Task: estimate the r2SCAN+rVV10 result for the band of the scissor of CH2 bonded to C and Ru (mixed with the antisymmetric deformation of CH3 bonded to Pt; C-C stretch of CH2 bonded to C and Ru; one mode per cell) at the reacting site after the step Pt(MeCp)Me3 → C9H15Pt* + H* (Pt(MeCp)Me3 dissociates at a C-H bond of the ring's methyl) on bare Ru(0001) surface (cell covering 1.0 square nanometres) (remark: not checked against measurements; the product may have lower forms).
Answer: infrared band strength per cell for out-of-plane polarisation 1.6 km/mol

Task: estimate the DFT-PBEsol result for the band of the Si-O stretch of O bonded to C and Si (mixed with the symmetric Si-O stretch of O bonded to two Si; O-C stretch of CH3 bonded to O; 2 modes per cell) at the reacting site after the step O-H* + Si(nPr)(OMe)3 → O-Si(OMe)3* + C3H8 on amorphous SiO2 with 4.1 OH per nm² (1.5 nm² cell) (remark: not checked against measurements; one small patch, and a learned potential made the glass; the product may have lower forms).
Answer: infrared band strength per cell for out-of-plane polarisation 1.9 km/mol

Task: estimate the rev-vdW-DF2 result for the band of the Hf-O stretch of O bonded to Hf and three La (mixed with the La-O stretch of O bonded to Hf and three La; one mode per cell) at the reacting site after the step O-H* + HfCl4 → O-HfCl3* + HCl on hydroxylated h-La₂O₃(0001) (10.0 OH nm⁻²) (cell covering 1.2 square nanometres) (remark: not checked against measurements; one of several forms of this termination; the product may have lower forms).
Answer: infrared band strength per cell for out-of-plane polarisation 37 km/mol

Q: What does DFT-PBEsol give for the band of the twist of CH2 bonded to C and N (mixed with the rock of CH3 bonded to C; the lower in wavenumber of 2 such; one mode per cell) at the reacting site before the step N-Hf(NH2)(NEtMe)2* + NH3 → N-Hf(NH2)2(NEtMe)* + HNEtMe (earlier: Hf(NEtMe)4 binds at N-H and loses NEtMe as HNEtMe, then NH3 replaces the grafted group's NEtMe with NH2, releasing HNEtMe) on β-Si₃N₄(0001) with NH₂ and NH coverages of 6.0 and 6.0 nm⁻² (cell covering 1.5 square nanometres) (remark: not checked against measurements)?
A: The infrared band strength per cell for out-of-plane polarisation is 0.2 km/mol.

Task: estimate the rev-vdW-DF2 result for the band of the bend of SiH bonded to two Ge and Si (2 modes per cell) at the reacting site after the step SiH2Cl2(g) → SiHCl2* + H* (at the two atoms of one dimer (bare Si and bare Si)) on clean Si₀.₂₅Ge₀.₇₅(001) (2 × 1) (cell covering 2.5 square nanometres) (remark: not checked against measurements; the product may have lower forms).
Answer: infrared band strength per cell for out-of-plane polarisation 0.7 km/mol

Task: estimate the r2SCAN+rVV10 result for the band of the Hf-O stretch of O bonded to three Hf (mixed with the antisymmetric Hf-O stretch of OH bonded to two Hf; antisymmetric Hf-O stretch of O bonded to three Hf; the higher in wavenumber of 2 such; one mode per cell) at the reacting site after the step O-H* + O-HfCl3* → (O)2HfCl2* + HCl (earlier: HfCl4 binds at O-H and loses Cl as HCl; one surface proton had also moved) on hydroxylated monoclinic HfO₂(001) slab carrying 7.6 bridging OH groups per square nanometer (cell covering 1.1 square nanometres) (remark: not checked against measurements; the product may have lower forms; less sure, as it couples to atoms that were held).
Answer: infrared band strength per cell for out-of-plane polarisation 6.1 km/mol

Task: estimate the r2SCAN+rVV10 result for the band of the symmetric Si-H stretch of SiH2 bonded to two Ge (one mode per cell) at the reacting site before the step SiH2* → SiH* + H* (bridging neighbouring atoms of two dimers in one row (Ge and Ge)) on otherwise clean Si(001) (2 × 1), top layer Ge (cell covering 2.4 square nanometres) (remark: not checked against measurements).
Answer: infrared band strength per cell for out-of-plane polarisation 30 km/mol

Task: estimate the r2SCAN+rVV10 result for the band of the skeletal bend at CH bonded to two C and three Mo (the highest in wavenumber of 5 such; one mode per cell) at the reacting site after the step Pt(MeCp)Me3 → Pt(MeCp)Me2* + Me* on bare Mo(110) surface (cell covering 1.1 square nanometres) (remark: not checked against measurements; other bonds also changed, which the equation doesn't show; the product may have lower forms).
Answer: infrared band strength per cell for out-of-plane polarisation 0.9 km/mol

Task: estimate the DFT-PBEsol result for the band of the N-H stretch of NH bonded to three Ti (12 modes per cell) on TiN(111) terminated with a complete NH layer continuing the N sublattice (cell covering 0.9 square nanometres) (remark: not checked against measurements; an idealized termination).
Answer: infrared band strength per cell for out-of-plane polarisation 9.2 km/mol

Q: What does DFT-PBEsol give for the band of the Al-O stretch of OH bonded to two Al (mixed with the bend of OH bonded to two Al; one mode per cell) at the reacting site after the step O-H* + (O)2HfCl2* → (O)3HfCl* + HCl (earlier: HfCl4 binds at O-H and loses Cl as HCl, then the grafted group loses Cl as HCl to another O-H) on hydroxylated α-Al₂O₃(0001) slab bearing 15.3 bridging OH per square nanometer of surface (cell covering 1.4 square nanometres) (remark: not checked against measurements; the product may have lower forms; less sure, as it couples to atoms that were held; rough, from few k-points)?
A: The integrated IR absorption intensity per cell, summed over both in-plane polarisations is 250 km/mol.

Task: estimate the r2SCAN+rVV10 result for the band of the C-N stretch of NH bonded to C and two Co (one mode per cell) at the reacting site after the step aniline → NHPh* + H* (aniline dissociates at a bond to H) on bare Co(0001) surface (cell covering 0.8 square nanometres) (remark: not checked against measurements; the product may have lower forms).
Answer: infrared band strength per cell for out-of-plane polarisation 1.0 km/mol

Task: estimate the DFT-PBEsol result for the band of the symmetric C-H stretch of CH3 bonded to Al (the lower in wavenumber of 2 such; one mode per cell) at the reacting site before the step AlMe2* → AlMe* + Me* (earlier: AlMe3 monomer dissociates at its bond to Me) on a-InGaZnO₄, bare surface (cell covering 1.2 square nanometres) (remark: not checked against measurements; one small patch, and a learned potential made the glass; rough, from few k-points).
Answer: integrated IR absorption intensity per cell, summed over both in-plane polarisations 64 km/mol

Q: What does DFT-PBEsol give for the band of the O-H stretch of OH bonded to Si (3 modes per cell) at the reacting site before the step O-H* + HfCl4 → O-HfCl3* + HCl on Si₀.₅Ge₀.₅(100) with OH on the Si atom and H on the Ge atom of every dimer, alternating sides along the row (cell covering 1.2 square nanometres) (remark: not checked against measurements; one random arrangement of the alloy)?
A: The infrared band strength per cell for out-of-plane polarisation is 42 km/mol.

Task: estimate the rev-vdW-DF2 result for the band of the symmetric N-H stretch of NH2 bonded to two Ir (2 modes per cell) at the reacting site after the step N2H4 → NH2* + NH2* (N2H4 dissociates at its N-N bond) on bare Ir(111) surface (cell covering 1.0 square nanometres) (remark: not checked against measurements; the product may have lower forms).
Answer: infrared band strength per cell for out-of-plane polarisation 0.4 km/mol

Q: What does DFT-PBEsol give for the band of the rock of CH3 bonded to N (mixed with the antisymmetric deformation of CH3 bonded to N; the highest in wavenumber of 3 such; 3 modes per cell) at the reacting site after the step S-H* + Hf(NMe2)4 → S-Hf(NMe2)3* + HNMe2 on SH/H-terminated Ge(100)-(2×1) (one of each per dimer, all SH on the same side of the dimer row) (cell covering 1.3 square nanometres) (remark: not checked against measurements; the product may have lower forms)?
A: The infrared band strength per cell for out-of-plane polarisation is 19 km/mol.

Q: What does rev-vdW-DF2 give for the band of the bend of NH bonded to Ga and Si (the lower in wavenumber of 2 such; one mode per cell) at the reacting site after the step N-H* + SiMe3(NMe2) → N-SiMe3* + HNMe2 on GaN(10-10), with one NH2 on each top Ga and one H on each top N (1.0 nm² cell) (remark: not checked against measurements; the product may have lower forms)?
A: The infrared band strength per cell for out-of-plane polarisation is 2.7 km/mol.

Task: estimate the rev-vdW-DF2 result for the band of the umbrella of CH3 bonded to N (6 modes per cell) at the reacting site after the step O-H* + Hf(NMe2)4 → O-Hf(NMe2)3* + HNMe2 on hydroxylated MgO(111), with 13.1 bridging OH per nm² (cell covering 0.9 square nanometres) (remark: not checked against measurements; the product may have lower forms).
Answer: infrared band strength per cell for out-of-plane polarisation 0.5 km/mol